DFT results

Calculations on the aqueous cleavage of the Si-N bond of Si(NH2)F2-N(SiH3)2 (a cluster model of silicon nitride) by HO2⁻ (keeping its O-O bond) (3 further explicit waters, etchant at 1 mol/L, associative path) with ωB97M-V/C-PCM//B3LYP-D4 (remark: this method missed its lab check) yield a free energy of the fifth transition state (hydrogen transfer) with respect to the isolated reactants at 25 °C of -12.8 kJ mol⁻¹, a G(fifth intermediate, adduct) − G(separated reactants) at 25 °C of -14.1 kJ mol⁻¹, a ΔG(TS6, Si–N cleavage) vs. separated reactants at 25 °C of -4.2 kJ mol⁻¹ and a ΔG of the product complex vs. separated reactants (25 °C) of -74.8 kJ mol⁻¹.